When reacted Br2 (split into 2 × Br (on Ru)) on Ru(0001), with a full layer of H in fcc hollows (coverage 0.99 per nm²) is calculated with r2SCAN on r2SCAN+rVV10 geometries (remark: other products may be lower), the work function after adsorption is 5.39 eV. We ran r2SCAN on r2SCAN+rVV10 geometries on reacted HF (split into F (on Mo) and H (on Mo)) on Mo(110), with half a layer of O in threefold hollows (2×1) (coverage 0.89 per nm²) (remark: other products may be lower) and found that its work function after adsorption is 5.26 eV.